Calculated properties

Calculations on Ba₂LaTaO₆(010) (#12) (12.1 Å film) with GGA-PBEsol yield an electron affinity of 2.4 eV.
Calculations on a freestanding sheet of α-PbO (#129) (1 layer) with DFT-LDA yield an electron affinity of 2.4 eV.
With GGA-PBE, we obtain for the (11-20) surface of InAlPAs (R3m) (8.1 Å film) an electron affinity of 4.0 eV.
With r²SCAN, we obtain for In₂BSb₃(100) (#44) (6.3 Å film) an electron affinity of 4.5 eV.
With GGA-PBEsol, we obtain for ScAlO₃(112̄0) (#161) (5.1 Å film) an electron affinity of 2.9 eV.
Calculations on a (001) slab of SiO₂ (about 9 Å thick, with Se for the outermost O) with PBEsol+D3(BJ) yield an electron affinity of 4.2 eV.
Calculations on a freestanding sheet of BiSbSTe₂ (#160) (2 layers) with PBEsol+D3 (remark: doubtful) yield an electron affinity of 4.5 eV.
With rVV10, we obtain for a freestanding sheet of Ge₂SSe (#26) (1 layer) an electron affinity of 3.4 eV.
With HSE06@PBE, we obtain for the (110) surface of CsKF2 (P4/mmm) (8.8 Å film) an electron affinity of 0.7 eV.
With GGA-PBEsol, we obtain for a (112̄0) slab of ScAlN₂ (about 8 Å thick ({110} on the underlying cubic axes), with In for the outermost Al) an electron affinity of 3.4 eV.
Calculations on the (100) surface of Pb2SnTiO6 (I4/m) (8.5 Å film) with GGA-PBEsol yield an electron affinity of 4.2 eV.
With TPSS, we obtain for the (11-20) surface of BeCdSSe (R3m) (3.9 Å film) an electron affinity of 3.2 eV.
With DFT-LDA, we obtain for rock-salt AgCl(001) (14.0 Å film) an electron affinity of 5.1 eV. Experiment gives AgCl (Fm-3m) an electron affinity of 3 eV.
With PBE0@PBE, we obtain for wurtzite GaAs(101̄0) (13.8 Å film) an electron affinity of 3.5 eV. Experimentally, GaAs (F-43m) has an electron affinity of 4.07 eV (p-type).
With r²SCAN, we obtain for zinc-blende AlP(110) (5.8 Å film) an electron affinity of 5.1 eV.
Calculations on the (11-20) surface of In4AlP3As2 (R3m) (6.3 Å film) with HSE yield an electron affinity of 4.4 eV.